When YScGe₂O₇ in No. 5 is calculated with HSE06+BSE, the index of refraction at 589 nm (excitons included) is 1.968.

When ordered Mg₀.₅Zn₀.₅O in No. 129 (at 1.5 GPa) is calculated with HSE06+BSE, the index of refraction at 589 nm (excitons included) is 1.996.

When Ba₂LaSbO₆ in No. 225 (on the lattice of Ba2HoSbO6) is calculated with HSE06+BSE, the index of refraction at 589 nm (excitons included) is 2.059.